First-principles data

compound	space group	system	theory	Bader charge of Li (ground state) [e]
monoclinic HfO2	P21/c	vacancy of Hf next to interstitial Li, charge -1, atom: Li with 5 O at 1.94 to 2.30 Å, part of the defect	r2SCAN	0.88